Calculated properties

DD-PBE0 on HSE06 geometries run on monoclinic hafnium(IV) oxide, complex formed by Nb on the Hf site and N on the O site, charge -1, spin 1/2, on the O site with 4 Hf at a mean 2.20 Å, about C1 symmetry finished: summed spin population Σρ(Hf) = 0.05 electrons, summed spin population Σρ(N) = 0.02 electrons, summed spin population Σρ(Nb) = 0.75 electrons, summed spin population Σρ(O) = 0.18 electrons